First-principles data

1. trigonal BeNi₂Si₂ (P3̄m1, trigonal): PBEsol formation energy -0.54 eV per atom
2. monoclinic Ni₂MnVSb₂ (P2₁/m, monoclinic): r²SCAN+rVV10 formation energy -0.18 eV per atom